Simulation summary

Task: estimate the DFT-HSE06 result for Mo substituting for V in Sc3VO7 (space group C2221) (1 in 4) (remark: doubtful: it includes the strain energy of another functional's geometry).
Answer: substitution energy 1.68 eV

Q: What does DFT-PBEsol give for the (0 1 0) PbSn₅Te₆ surface (space group C2/m) (film 20.1 angstroms in thickness)?
A: The surface energy is 0.38 J/m².

Task: estimate the HSE06+D3(BJ) result for Si2SSe3 (space group Cm).
Answer: energy of formation -0.57 eV per atom

Task: estimate the TM result for a neutral Pt antisite on the Si site in PbPt₅Si (space group P4/mmm) (28-atom supercell, referenced to the pure elements) (remark: doubtful: it includes the strain energy of another functional's geometry).
Answer: defect formation energy 4.25 eV